First-principles data

Crystal & Space group & Case & Method & Remark & Result & experiment \\
\hline
Ag18RhN6Se5O18 & P1 & - & r2SCAN & - & bulk modulus B$_{0}$ 57 GPa & - \\
trirutile-type nickel tantalate & - & species: O2 & r2SCAN & - & ΔE for O$_{2}$ release 5.24 eV per molecule; first-step weight loss due to O$_{2}$ release 3.1 % & - \\
HoAsSe & Pnma & - & r2SCAN, harmonic & - & r2SCAN wavenumber of the lowest Γ-point optical phonon (negative when imaginary) 39 1/cm; largest vibrational wavenumber at the Brillouin-zone centre (r2SCAN, LO shift omitted) 196 1/cm; lowest cell-doubling phonon frequency (r2SCAN, negative if imaginary) 22 1/cm; frequency of the most unstable phonon mode from r2SCAN (negative, or 0 if all modes are stable) 0 1/cm; maximum phonon frequency (r2SCAN) 229 1/cm; r2SCAN phonon frequency averaged over all modes 136 1/cm & - \\
Ti-Re-Sn compound Ti$_{3}$Re$_{2}$Sn & P4/mmm & (001) surface plane & r2SCAN & - & r2SCAN-calculated hydrogen adsorption energy ΔE_H -0.789 eV & - \\
Hf3Ta2Ge3 & P63/mcm & - & PBEsol & - & D$_{calc}$ 13.10 g cm⁻³; energy relative to competing phases 10 meV/atom; density of states at the Fermi level 0.58 per eV per atom & - \\
Cs$_{2}$NaGaP$_{2}$ (cesium sodium gallium phosphide) & Ibam & - & r2SCAN+rVV10 & - & formation energy from the elements -0.63 eV per atom & - \\
YAlC & Cmcm & - & r2SCAN & - & weighted surface energy of the Wulff shape 1.04 J/m^2; relative area of the most exposed facet family in the Wulff construction 74 %; flatness of the equilibrium crystal habit 1.029; crystal elongation from the Wulff construction 1.43; particle sphericity from the Wulff construction 0.87; formation energy at a particle size of 5 nm -0.168 eV per atom & - \\
AgSn$_{2}$Sb$_{3}$ (silver tin antimonide) & Immm & - & r2SCAN & - & shear modulus G 23 GPa; Young modulus 61 GPa & - \\
CdIn$_{4}$Sb$_{4}$Se & R3m & - & HSE06 & - & calculated E$_{g}$ (direct) 0.27 eV; calculated energy gap including spin-orbit interaction 0.00 eV; D$_{calc}$ 5.56 g cm⁻³; energy relative to competing phases 19 meV/atom & - \\
Li3YPt2 & C2/m & (20-1) surface & r2SCAN & - & work function Φ 2.66 eV & - \\
YZrMn4Ge4 & P4/mmm & - & r2SCAN & - & maximum local magnetic moment 3.42 μB; magnetisation μ$_{0M}$ 0.00 T; abs(P(E$_{F}$)) 0.00 %; energy of the lowest non-ferromagnetic order relative to the ferromagnetic state -33 meV per magnetic atom & - \\
VMo$_{4}$Ge$_{3}$ (vanadium molybdenum germanide) & I4/mcm & (100) surface plane & r2SCAN & - & adsorption energy of intact NH$_{3}$ (r²SCAN) -1.02 eV & - \\
HfZr$_{3}$O$_{8}$ (hafnium zirconium oxide) & I-42m & (112) surface plane & r2SCAN & - & semilocal EA 2.81 eV; semilocal IP 7.55 eV & - \\
Zr$_{3}$NbC$_{4}$ (zirconium niobium carbide) & R-3m & - & the RPA on formation and cohesion (on r2SCAN's orbitals) & - & E$_{coh}$ (RPA) 7.59 eV per atom & - \\
La-Rh compound LaRh$_{3}$ & P6$_{3}$/mmc & (0001) surface plane & RPA, on RPBE's structures & - & H adsorption energy (RPA) -0.52 eV & - \\
ZrCuSi (zirconium copper silicide) & Pnma & (101) surface plane & r2SCAN & - & r2SCAN-calculated hydrogen adsorption energy ΔE_H -0.87 eV; CH$_{3}$ adsorption energy (r2SCAN) -0.15 eV; r²SCAN adsorption energy difference ΔE_H − ΔE_CH$_{3}$ -0.72 eV & - \\
Zr$_{4}$Fe$_{2}$N (zirconium iron nitride) & Fd-3m & - & r2SCAN & - & formation energy from the elements -0.62 eV per atom & - \\
beta-DyAl3 & R-3m & - & PBEsol & - & formation energy from the elements -0.45 eV per atom & - \\
CaPt$_{3}$O$_{6}$ (calcium platinum oxide) & Cmmm & - & HSE06 & - & calculated E$_{g}$ (direct) 1.14 eV & - \\
Ti-Nb compound Ti$_{5}$Nb$_{3}$ & Pmm2 & (001) surface plane & r2SCAN & on the second side of (001), with the saddle 0.22 eV below the gas & activation barrier E$_{a}$ for dissociative adsorption of H$_{2}$(g) calculated with the r2SCAN functional 0 eV & - \\
La$_{4}$O (lanthanum oxide) & P-43m & no spin & r2SCAN & - & mean atomic volume 35.3 Å^3/atom & - \\
As$_{2}$Ba$_{2}$O$_{11}$TeZn$_{2}$ & P2$_{1}$/c & - & r2SCAN & - & D$_{calc}$ 5.04 g cm⁻³; energy relative to competing phases -3 meV/atom; E$_{coh}$ 4.54 eV per atom & - \\
lithium calcium orthosilicate & I-42m & - & r2SCAN+rVV10 & - & formation energy from the elements -2.96 eV per atom & - \\
Ag$_{3}$InGa$_{20}$S$_{32}$ (silver indium gallium sulfide) & I-42m & - & HSE06 & - & calculated energy gap including spin-orbit interaction 1.32 eV; D$_{calc}$ 3.70 g cm⁻³; energy relative to competing phases 29 meV/atom & - \\
Bi$_{2}$O$_{2}$Sr$_{2}$Te$_{3}$ & C2/m & - & HSE06+D3 & - & calculated E$_{g}$ (direct) 1.59 eV; calculated energy gap including spin-orbit interaction 0.76 eV; D$_{calc}$ 7.04 g cm⁻³; energy relative to competing phases -20 meV/atom & - \\
Pd17Se15 & Pm-3m & no spin & r2SCAN & - & D$_{calc}$ 8.13 g cm⁻³; E$_{coh}$ 3.74 eV per atom; density of states at the Fermi level 0.426 per eV per atom & Pd17Se15 (palladseite, Pm-3m): density 8.3 g/cm³ (synthetic) \\
FeNi7 & Fm-3m & (111) surface & RPBE & - & RPBE adsorption energy of H -0.45 eV; RPBE adsorption energy of O 0.08 eV; difference in energy of adsorption (H minus O) at the GGA-RPBE level -0.53 eV & - \\
Y$_{4}$BeS$_{2}$ (yttrium beryllium sulfide) & Cmcm & - & r2SCAN & - & formation energy from the elements -1.29 eV per atom & - \\
BaGa$_{2}$Se$_{6}$Si & P1 & - & r2SCAN & - & E$_{b}$ (hydrogenic donor) 73.0 meV; hydrogenic donor radius 7.7 Å; static dielectric constant for point-charge screening 13.3 & - \\
Y$_{8}$Sc$_{18}$GaN$_{27}$ (yttrium scandium gallium nitride) & P3m1 & - & r2SCANh & - & mean atomic volume 12.3 Å^3/atom & - \\
Li$_{5}$As$_{4}$ (lithium arsenide) & C2/m & - & PBEsol & - & bulk modulus B$_{0}$ 36 GPa & - \\
O$_{64}$SbSc$_{31}$Sr$_{16}$ & Cm & - & HSE06 & - & calculated band-gap energy 2.86 eV & - \\